Calculated properties

## InAl3As4 [P-43m], Si on As's site, an ordered alloy
r²SCAN results
remark: this charge state isn't settled
minimum Si–Al interatomic distance in charge state 0: 2.44 Å
Δr(Si) from the lattice site, q = 0: 0.06 Å